DFT results

formula, symmetry, system, functional, remark, m_e* [m0]
indium aluminum phosphide In4AlP5, R3m, "uniaxially strained by +2% along [0001], zero transverse strain", GGA-PBEsol, -, 0.07
hexagonal boron nitride, -, uniaxial [11-20] strain of -0.8%, GFN1-xTB (tight binding), -, 0.71
BaPbZr2O6, I-42m, -, DFT-LDA, doubtful, 0.47
W3Se5Te, -, free-standing 2D crystal, GGA-PBEsol, doubtful, 0.58
magnesium hafnium titanium oxide MgHfTiO5, Amm2, uniaxial [001] strain of -2.4%, GGA-PBEsol, doubtful, 3.04
GaScNAs, P3m1, -, GGA-PBE, -, 0.72
strontium hafnium tin oxide Sr2HfSnO6, Fm-3m, external pressure of 4 GPa, optB88-vdW, -, 0.36
Pb4SSeTe2, Pm, -, r2SCAN+rVV10, doubtful, 0.21
scandium lead niobium oxide ScPb2NbO6, Pmm2, -, GGA-PBE, doubtful, 0.92
GaAlO3, R3, +3% biaxial strain in the (0001) plane, GGA-PBEsol, -, 0.31
bismuth trisulfide, -, "free-standing 2D crystal, +1% in-plane biaxial strain", SCAN, -, 0.23
lithium bismuth oxide LiBiO2, P6_3/mmc, -, GGA-PBE, -, 0.41
CsPbBrCl2, P4/mmm, -1% biaxial strain in the (100) plane, r²SCAN, -, 0.22
magnesium cadmium zinc oxide MgCdZn2O4, Pm, -1.6% isotropic strain within the (001) plane, GGA-PBE, -, 0.17
magnesium yttrium sulfide MgY2S4, P-6m2, -, MS2, -, 0.75
α-SnCN2H5I3, Amm2, uniaxial [010] strain of -1.5%, PBEsol+D3(BJ), -, 0.25
Sr2BiNbO6, I4/m, at 7.5 GPa, mBJ, -, 0.67
cadmium mercury sulfide CdHgS2, P-4m2, -, GGA-PBEsol, doubtful: the gap is so narrow that the bands may be inverted, 0.03
2H-AgInO2, P63/mmc, -3% biaxial strain in the (0001) plane, GGA-PBE, doubtful: the gap is so narrow that the bands may be inverted, 0.27
strontium zirconium titanium oxide Sr2ZrTiO6, Amm2, -, GGA-PBEsol, doubtful, 2.55
cesium thallium hafnium fluoride CsTlHfF6, P3m1, -, r²SCAN, -, 1.02
scandium indium yttrium nitride Sc4In3YN8, Pm, -, mBJ, -, 0.60
barium aluminum titanium oxide BaAl2TiO6, P4/mmm, in the SrAl2TiO6 lattice, r²SCAN, -, 0.99
Cd5MgS5Se, P3m1, external pressure of 0.5 GPa, r2SCAN+rVV10, -, 0.17
HfSiC2, R3m, -3% isotropic strain within the (0001) plane, GGA-PBEsol, -, 0.86
lead titanium tin oxide PbTi2SnO6, P4/mmm, -, r2SCAN+rVV10, doubtful, 0.69
titanium orthosilicate, Cmmm, -, PBEsol+U, -, 0.86
SiCO4, P4/nbm, -, GGA-PBE, -, 0.28
β-tetrabromosilane, -, -, rev-vdW-DF2, -, 0.61
Pb2SbBr, P3m1, +1.5% isotropic strain within the (0001) plane, r²SCAN, -, 0.38
Sn4SSeTe2, -, free-standing 2D crystal, rev-vdW-DF2, -, 0.19
demicheleite-(Br) (bismuth sulfide bromide), -, -1% isotropic strain within the (010) plane, r2SCAN+D4, -, 0.42